Calculated properties

Task: estimate the HSE result for the (100) surface of Mg2Cd3Se2Te3 (I-4m2) (8.9 Å film).
Answer: mean distance to the nearest neighbour 2.683 Å, distance between the film's outermost nuclei 7.434 Å and shortest distance between two atoms 2.604 Å

Task: estimate the r²SCAN result for a (001)-oriented ScIrO4 surface (P21/c) (film thickness 3.5 Å).
Answer: ionization energy 6.24 eV